| Crystal | Space group | System | Method | Remark | Isotropic part of the ²⁵Mg hyperfine tensor [MHz] | Anisotropic ²⁵Mg hyperfine coupling constant b (A∥ = a + 2b) [MHz] |
|---|---|---|---|---|---|---|
| MgO | Fm-3m | Ga on Mg's site next to Li on Mg's site, charge -1, spin 1/2, about C2v symmetry, nucleus: Mg with 6 O at 2.07 to 2.14 Å, 4.09 Å from the atom with the most spin, mean of 2 alike | r²SCAN on HSE06 geometries | this charge is never the stable one; the isotropic part lacks core polarization | -6.62 | -0.30 |
| beta-Si3N4 | P63/m | boron–magnesium complex (B_Si–Mg_Si), charge -2, spin 1/2, about Cs symmetry, nucleus: Mg with 4 N at 1.93 to 2.00 Å, part of the defect, 2.0 Å from the atom with the most spin | hybrid DFT (HSE06) | the isotropic part lacks core polarization | 3.56 | -0.15 |
| corundum (Al2O3) | - | lanthanum–magnesium complex (La_Al–Mg_Al), charge 0, spin 1/2, about C1 symmetry, nucleus: Mg with 6 O at 1.89 to 2.27 Å, part of the defect, 2.27 Å from the atom with the most spin | PBEsol on HSE06 geometries | the isotropic part lacks core polarization | 1.79 | 0.15 |
| w-AlN | - | magnesium–vacancy complex (Mg_Al–Va_Al), charge -1, spin 3/2, about Cs symmetry, nucleus: Mg with 4 N at 2.00 to 2.03 Å, part of the defect, 2.02 Å from the atom with the most spin | PBEsol on HSE06 geometries | the isotropic part lacks core polarization | 0.95 | -0.16 |